## GaCaON (Pca21), temperature: 300
HSE06 hybrid DFT results
κph at room temperature along the most thermally conductive direction, from the BTE at the HSE06 level: 10.64 W m-1 K-1
directionally averaged lattice thermal conductivity κL of the isotopically pure crystal at room temperature from the HSE06 phonon BTE: 9.04 W m-1 K-1
four-phonon scattering rate normalized to the total rate for heat-carrying phonons at room temperature (BTE at the HSE06 level): 9.4 %
phonon MFP at 50% of cumulative κL at room temperature from the HSE06 Boltzmann transport equation: 14.8 nm
lattice thermal conductivity κa at room temperature (Boltzmann transport, HSE06 hybrid functional): 9.00 W m-1 K-1
κph,b (300 K, HSE06 BTE): 7.15 W m-1 K-1